Within r²SCAN, an O atom (bonded to 4 In; 2.93 Å from the defect) at an O vacancy holding one H (charge +1; as H on metal; the missing O was bonded to 2 In, 1 Ga and 1 Zn; nearest metals Ga at 1.8 Å, Zn at 2.3 Å, In at 2.6 Å, In at 2.9 Å and In at 3.1 Å) in amorphous InGaZnO_x (In/Ga/Zn molar ratio 3/1/1) (remark: not checked against measurements; a learned potential made the glass; without the cell's charged background, about 0.2 eV higher per unit of positive charge; with the core hole its sign may differ) is found to have an initial-state chemical shift of the O 1s binding energy from its mean in the defect-free film of 0.67 eV and a defect-induced initial-state shift in the O 1s binding energy of the same atom of 0.17 eV. Within r2SCAN molecular dynamics, one impact of a neutral 50 eV Ar atom on Cl/Si(100)-(2×1) (two Cl per dimer, one on each atom) (incident at 30° from the normal, on a line that passes 1.19 Å from Cl 1.9 Å above the top and 1.03 Å from Si 1.2 Å below the top, slab at 0 K, depths below the host's highest atom, negative above it) (remark: one trajectory, not a mean) is found to have a kinetic energy of the impinging particle at a simulation time of 23.1 fs of 32.43 eV, a kinetic energy of the impinging particle at a simulation time of 28.3 fs of 33.14 eV, a kinetic energy of the impinging particle at a simulation time of 60.5 fs of 4.53 eV, a kinetic energy of the impinging particle at a simulation time of 132.5 fs of 0.89 eV, a kinetic energy of the impinging particle at a simulation time of 211.2 fs of 1.39 eV and a kinetic energy of the impinging particle at a simulation time of 298 fs of 2.16 eV. Within transition-state theory on rev-vdW-DF2//r2SCAN+rVV10, the reaction Zr-O-H* + GaMe3 → Zr-O-GaMe2* + CH4 (next cycle's ligand exchange; following O-H* + ZrCl4 → O-ZrCl3* + HCl and then O-ZrCl3* + H2O → O-ZrCl2(OH)* + HCl and then O-ZrCl2(OH)* + H2O → O-ZrCl(OH)2* + HCl and then O-ZrCl(OH)2* + H2O → O-Zr(OH)3* + HCl; the grafted Zr is bonded to one O and one OH of the surface) on SiO₂(101) (α-cristobalite, 4.9 single silanols/nm²) (1.63 nm² cell) (remark: r2SCAN+rVV10 missed its lab check on barriers) is found to have a common logarithm of the reaction rate in s⁻¹ per open site under 1 Torr of reactant gas at 100 °C of 0.5, a common logarithm of the reaction rate in s⁻¹ per open site under 1 Torr of reactant gas at 200 °C of 0.3, a common logarithm of the reaction rate in s⁻¹ per open site under 1 Torr of reactant gas at 300 °C of 0.2, a common logarithm of the reaction rate in s⁻¹ per open site under 1 Torr of reactant gas at 400 °C of 0.1, a log10(kf/s⁻¹) at 100 °C starting from the adsorbed pre-reaction complex of 4.2 and a log10(kf/s⁻¹) at 200 °C starting from the adsorbed pre-reaction complex of 6.0. the gas-phase dissociative electron attachment e⁻ + TeMe(NHtBu) → Te(NHtBu)⁻ + CH3 was studied in CCSD(T)//ωB97X-D3(BJ) (remark: not checked against measurements), where its thermochemical threshold at 0 K equals 0.51 eV. Within HSE06 ΔSCF on r2SCAN+rVV10 geometries, a surface O atom (bonded to 4 La; 0.8 Å below the adsorbate-free surface's top heavy atom) beside reacted XeF2 (split into Xe (on La) and 2 × F (on La)) on bare hexagonal La₂O₃(0001) surface (coverage 0.83 per nm²) (remark: its lab check passed, but had no case like this; the substrate's O line converged slowly; other products may be lower; a little less sure, as it converged slowly) is found to have an O 1s core-level shift with respect to the substrate line of 0.18 eV. Within RPBE//rev-vdW-DF2, the reaction Ir(MeCp)(cod)* → Ir(cyclo[CCH2CH2CHCHCH2CH2CH])(MeCp)* + H* on Ir(211) precovered with 7.7 CO per nm² (1.82 nm² cell, cod: 1,5-cyclooctadiene) (remark: it binds differently on the clean surface) is found to have an ETS(covered) − ETS(clean), both relative to the gas phase of 5.95 eV. Within r²SCAN, cubic zinc telluride [F4̄3m, No. 216] (in shear on (111) along [-1-12], other stresses relaxed) is found to have a τ_true(γ = 21%) of 5.00 GPa, a τ_true(γ = 24.5%) of 5.74 GPa, a τ_true(γ = 28%) of 6.34 GPa, a τ_true(γ = 31.5%) of 6.63 GPa, a τ_true(γ = 33.2%) of 6.60 GPa and a τ_true(γ = 35%) of 6.20 GPa. Within transition-state theory on rev-vdW-DF2//r2SCAN+rVV10, the etch step *GaF + *NH + HF(g) → *GaF-F + *NH-H (HF splitting its H-F bond over GaF and NH) on GaN(101̄0) with each surface Ga terminated by one F and each surface N by one H (0.99 nm² cell) (remark: not checked against measurements) is found to have a log10 of the elementary-step rate per free surface site in s⁻¹ from the gas at p = 1 Torr and T = 25 °C of -17.4, a log10 of the elementary-step rate per free surface site in s⁻¹ from the gas at p = 1 Torr and T = 250 °C of -9.0, a log10 of the elementary-step rate per free surface site in s⁻¹ from the gas at p = 1 Torr and T = 600 °C of -4.4, a log₁₀[k(25 °C)/s⁻¹] for reaction from the adsorbed complex of -15.3, a log₁₀[k(250 °C)/s⁻¹] for reaction from the adsorbed complex of -3.5 and a log₁₀[k(600 °C)/s⁻¹] for reaction from the adsorbed complex of 2.7. O on N's site next to S on N's site in wurtzite AlN [P63mc] (charge +1, spin 1/2, about C1 symmetry, nucleus: O with 4 Al at 1.87 to 2.04 Å, part of the defect, 1.97 Å from the atom with the most spin) was studied in r2SCAN on HSE06 geometries (remark: this charge is never the stable one), where its ¹⁷O quadrupole coupling constant equals 1.16 MHz and its integrated spin magnetization in the atom's Voronoi volume equals 0.092 electrons. An ordered monolayer of the carboxylic acid C11H5F17O2 (R-COOH → RCOO* + ½ H2, R = 1H,1H,2H,2H-perfluorodecyl) on (111) face of bare gold was studied in BEEF-vdW on rev-vdW-DF2 geometries (remark: not checked against measurements; without the herringbone reconstruction; a small difference, which magnifies errors), where its reaction energy ΔEr per molecule inserted into the monolayer (from 2.29 to 2.75 molecules/nm², negative if downhill) equals 0.1 eV and its reaction energy ΔEr per molecule inserted into the monolayer (from 2.75 to 3.43 molecules/nm², negative if downhill) equals -0.9 eV. the gas-phase dissociation TiCl3(NMe2)⁺ → TiCl3 + NMe2⁺ (rearranged) was studied in ωB97M-V//ωB97X-D3(BJ) (remark: not checked against measurements; unsure, as CCSD(T) disagrees; the ion is at best metastable), where its ΔE_diss(0 K) equals -0.09 eV. Within HSE, the complex formed by a Ga-on-Al substitution and a F-on-O substitution in corundum (alumina) (in its lowest form at each charge) (remark: not checked against measurements) is found to have a change in defect formation energy at -1.5% volumetric strain under hydrostatic deformation, charge state +1, Fermi level at the VBM of 108 meV, a change in defect formation energy at +1.5% volumetric strain under hydrostatic deformation, charge state +1, Fermi level at the VBM of -106 meV, a formation energy at -2% (001) biaxial strain relative to the unstrained crystal, charge state +1, Fermi level at the valence band maximum of 291 meV, a formation energy at +2% (001) biaxial strain relative to the unstrained crystal, charge state +1, Fermi level at the valence band maximum of -80 meV, an E_form(ε = -1%) − E_form(ε = 0), uniaxial σ ∥ [100], q = +1, EF = EV, lowest-energy orientation of 38 meV and an E_form(ε = +1%) − E_form(ε = 0), uniaxial σ ∥ [100], q = +1, EF = EV, lowest-energy orientation of -42 meV.